Calculated properties

- triclinic RbIn$_{3}$Al$_{4}$Se$_{8}$ (space group #1): r2SCAN+rVV10 formation energy from the elements -0.9 eV per atom
- LaCo2F7 (space group P21): r2SCAN+U formation energy from the elements -3.2 eV per atom
- tetragonal Cr$_{4}$NbW$_{2}$O$_{14}$ (space group #102): r2SCAN+U formation energy from the elements -2.4 eV per atom
- orthorhombic manganese ditelluride (space group #58): r²SCAN formation energy from the elements -0.4 eV per atom; vs experimental value: MnTe2 (Pa-3): formation enthalpy = -125.6 kJ/mol